## reduced-density amorphous InGaZnO4 (ρ = 5.24 g cm⁻³), O atom (bonded to 2 Ga and 1 Zn; to 2 Ga and 2 Zn without the defect; 2.82 Å from the defect) at interstitial H (charge +1; as a hydroxyl; nearest metals Ga at 2.4 Å, Ga at 2.5 Å, Zn at 2.9 Å, Zn at 3.1 Å and Ga at 3.2 Å)
r2SCAN results
remark: such values missed their lab check; a learned potential made the glass; the sign means little, as η is near 1
nuclear quadrupole coupling constant C_Q of ¹⁷O: 3.94 MHz
asymmetry η_Q of the quadrupole coupling tensor: 0.93